Computed values

crystal  space group  method  computed direct band gap [eV]
pirquitasite (Ag2ZnSnS4)  I-4  HSE06  1.64
Mo2SiSe4S2  P-3m1  HSE06  1.66